DFT results

When an excess Re atom in non-crystalline Ti₄₂Si₈N₅₀ (relaxed from the largest voids, mean over sites) is calculated with DFT-r2SCAN (remark: this method missed its lab check; a learned potential made the glass; the glass settled further at some sites; single hops understate the barrier to diffusion), the single-hop diffusion barrier, easiest hop is 1.74 eV and the E_sol at the saddle point of the easiest hop, referenced to bulk Re is 2.73 eV. When an excess Ta atom in non-crystalline Zr₄₁Si₁₁N₄₈ (relaxed from the largest voids, mean over sites) is calculated with PBEsol on r²SCAN geometries (remark: the same calculation in r2SCAN missed its lab check; a learned potential made the glass; other atoms move most in some hops; some hops don't start from their lowest state; the glass settled further at some sites; single hops understate the barrier to diffusion), the single-hop diffusion barrier, easiest hop is 1.09 eV and the E_sol at the saddle point of the easiest hop, referenced to bulk Ta is 1.08 eV. When an extra Mg atom in amorphous MoN (relaxed from the largest voids, mean over sites) is calculated with RPBE on r²SCAN geometries (remark: the same calculation in r2SCAN missed its lab check; a learned potential made the glass; the glass settled further at some sites; single hops understate the barrier to diffusion), the single-hop diffusion barrier, easiest hop is 1.38 eV and the E_sol at the saddle point of the easiest hop, referenced to bulk Mg is 0.82 eV. We ran DFT-r2SCAN on an excess Au atom in non-crystalline W₅₀Si₂₀N₃₀ (relaxed from the largest voids, mean over sites) (remark: this method missed its lab check; a learned potential made the glass; single hops understate the barrier to diffusion) and found that its single-hop diffusion barrier, easiest hop is 1.89 eV.